Within r2SCAN+D4, a 2D slab of InSbSe3 [R3m, rhombohedral] (2-layer) (remark: doubtful) is found to have an ionization potential of 5.0 eV.
Within GGA-PBE, a 2D slab of ordered BiSbSe0.5Te0.5S2 (remark: doubtful) is found to have an ionization potential of 5.5 eV.
A 2D slab of 1T-niobium(IV) selenide (2-layer) was studied in r²SCAN, where its density of states within about 0.2 eV of the Fermi level equals 0.552 states/eV per atom.
Within GGA-PBEsol, SnSi5Ge5C [Pm, monoclinic] is found to have a volume of 20 Å³ per atom.
Within BLYP, ZnN4H8Br2 [C2/m, monoclinic] is found to have a calculated widest gap near the Fermi level of 4.435 eV and a calculated gap between filled and empty levels of 4.435 eV.
The B(C) defect (site 5 of 5) in carborundum [P3m1, trigonal] (on 1 of 20 sublattice sites) was studied in GGA-PBE, where its substitution energy equals 2.0 eV.
Within GGA-PBE, the Al(Sn) defect in ordered Sn0.125Si0.375Ge0.5 [Amm2, orthorhombic] (-2% biaxial strain in the (001) plane, 1/4 doping) is found to have a substitution energy of -0.2 eV.
Experimentally, SnO2 (P42/mnm) has a band gap of 3.7 eV (n-type). rutile stannic oxide(100) [P42/mnm, tetragonal] (t_film = 9.7 Å) was studied in HSE06@PBE, where its calculated band gap equals 2.9 eV.